First-principles data

one F atom replacing one O atom in amorphous In-Ga-Zn oxide (In:Ga:Zn atomic ratio 4:1:1)
functional: HISS
remark: a learned potential made the glass; not checked against measurements; the sites that gave a value needn't be typical; some of the neutral vacancies are shallow in r2SCAN, and may ionise in a larger cell
standard deviation over sites of the Fermi level, counted upwards from the conduction band minimum, at which the ion takes two electrons and parts into a neutral O vacancy and a distant ion (charge +1): 0.14 eV